Simulation summary

With r²SCAN, we obtain for Ba2Ge [Pnma] a shear modulus of 12 GPa and a Young's modulus of elasticity of 32 GPa.
Calculations on ZrTi2 [P6/mmm] with DFT-LDA yield a shear modulus of 43 GPa and a Young's modulus of elasticity of 115 GPa.
Calculations on Ti3V2Ge3 [P6_3/mcm] with r²SCAN yield a shear modulus of 91 GPa and a Young's modulus of elasticity of 225 GPa.
With r²SCAN, we obtain for ScSnO [P4/nmm] a shear modulus of 34 GPa and a Young's modulus of elasticity of 91 GPa.
With r²SCAN, we obtain for Ni4Ir3 [I4/mmm] a shear modulus of 135 GPa and a Young's modulus of elasticity of 345 GPa.
With r²SCAN, we obtain for Sc3SiTe2 [C2/m] a shear modulus of 45 GPa and a Young's modulus of elasticity of 111 GPa.
Calculations on SmCoGa5 [P4/mmm] with r²SCAN yield a shear modulus of 62 GPa and a Young's modulus of elasticity of 153 GPa.
Calculations on KCd(NO2)3 [R3] with r2SCAN+rVV10 yield a shear modulus of 15 GPa and a Young's modulus of elasticity of 39 GPa.
With r²SCAN, we obtain for OsRh36Sn23 [R3] a shear modulus of 50 GPa and a Young's modulus of elasticity of 136 GPa.
Calculations on LiGaS2 [Pna21] with r²SCAN yield a shear modulus of 24 GPa and a Young's modulus of elasticity of 62 GPa.
With r²SCAN, we obtain for In7Te10 [R32] a shear modulus of 10 GPa and a Young's modulus of elasticity of 25 GPa.
With r²SCAN, we obtain for In3VO6 [R-3] a shear modulus of 67 GPa and a Young's modulus of elasticity of 179 GPa.